Simulation summary

At the GLLB-SC level, Ba2SeH2 (P-3m1) shows a me* of 0.68 mₑ. At the DFT (r2SCAN) level, the (11-20) surface of Co3Cu4 (R3m) (3.7 Å film) shows a surface formation energy of 2.13 J m⁻². At the PBEsol+DMFT level, a (11-20) slab of ordered Zr₀.₅Ti₀.₅As (R3m, No. 160) (3.7 Å thick film) shows a largest persistent d-electron local moment in the paramagnet of 0.593 Bohr magnetons, a largest instantaneous d-shell moment m_inst of 1.675 Bohr magnetons and a quasiparticle mass enhancement factor m*/mb of 1.528. According to hybrid DFT (HSE06), a (0 0 1) slab of Ti₂As (Pnma, No. 62) (8.1 Å thick film) (remark: doubtful: it includes the strain energy of another functional's geometry) has a surface formation energy of 1.85 J m⁻². According to PET-MAD-S 1.6+D3(BJ) (machine-learned potential), InGaSeTe (P3m1, No. 156) has a bulk modulus B0 of 31 GPa. According to hybrid DFT (HSE06), a neutral Sn vacancy defect (8-fold site) in Pt₃Sn₂ (Cmcm, No. 63) (Pt-rich case, periodic cell with 30 atoms) (remark: doubtful: it includes the strain energy of another functional's geometry) has a ΔEf of 1.18 eV. At the DFT (r2SCAN) level, the (11-20) surface of TaWN2 (P3m1) (7.5 Å film) shows an ionisation energy of 3.84 eV. At the hybrid DFT (HSE06) level, the (100) surface of Ruddlesden-Popper Ba2ZrO4 (I4/mmm) (4.2 Å film) shows a surface formation energy of 0.70 J m⁻².